First-principles data

With PET-MAD-S 1.6 (machine-learned potential), we obtain for the intermetallic La$_3$ZnIn$_2$(11$\bar{2}$0) surface (P$\bar{3}$m1, no. 164) (8.1-Å-thick slab) an E$_{surf}$ of 0.8 J m-2.
Calculations on the (010) surface of In4GaAs3Sb2 (Cm) (6.6 Å film) with r²SCAN yield an E$_{surf}$ of 0.5 J m-2.
With EAM (force field), we obtain for the (110) surface of Fe2CoAl (F-43m) (6.0 Å film) an E$_{surf}$ of 1.6 J m-2.
Calculations on the (10$\bar{1}$0) facet of scandium zirconium oxide (Sc$_2$ZrO) (P6$_3$/mmc, no. 194) (8.2-Å-thick slab) with PBEsol yield an E$_{surf}$ of 1.7 J m-2.